Simulation summary

* Ir2Co3 (space group Immm), (001) surface, 19.4 Å film: BLYP density of states within about 0.2 eV of the Fermi level 1.411 states/eV per atom, spin polarisation near the Fermi level -27.79 %, largest spin moment on one atom 1.672 μB
* TiCoSi(1 0 0) surface (space group No. 62), 12.2-Å-thick slab: GGA-PBE surface energy 2.66 J/m²
* VCoSi(1 1 0) surface (space group No. 216), 7.7-Å-thick slab: GGA-PBEsol work function 4.19 eV
* Ag3In2Sn (space group No. 123): LAK density of states within about 0.4 eV of the Fermi level 0.336 states/eV per atom
* ordered Ga0.75Al0.25As0.5Sb0.5(11-20) surface (space group No. 156), 10.5-Å-thick slab: GGA-PBE ionization energy 4.83 eV
* Cu2WS2Se2 (space group Fmm2), sheet, 2 layers: rSCAN (remark: doubtful) ionization energy 5.36 eV
* zinc-blende AlP, S_P, substitution level 1/16: GGA-PBE substitution energy 0.38 eV
* NbReSi (space group No. 189), Ge_Si (6-fold site), x_Ge = 16.7%: r²SCAN density of states within about 0.4 eV of the Fermi level 0.575 states/eV per atom